DFT results

1. gallium zinc oxide (amorphous, 1 Ga per 1 Zn), O atom (bonded to 2 Ga and 2 Zn; 3.89 Å from the defect) at interstitial H (charge -1; as a hydroxyl; nearest metals Zn at 2.4 Å, Zn at 2.5 Å, Ga at 2.6 Å, Ga at 2.7 Å and Zn at 2.7 Å): DFT-r2SCAN (remark: not checked against measurements; a learned potential made the glass; metals trap two of the electrons; includes a lasting rearrangement of the glass; without the cell's charged background, about 0.2 eV higher per unit of positive charge; with the core hole its sign may differ) initial-state O 1s binding-energy shift (relative to its element's mean in the defect-free film) 0.24 eV, initial-state O 1s binding-energy shift (relative to the same atom without the defect) -0.24 eV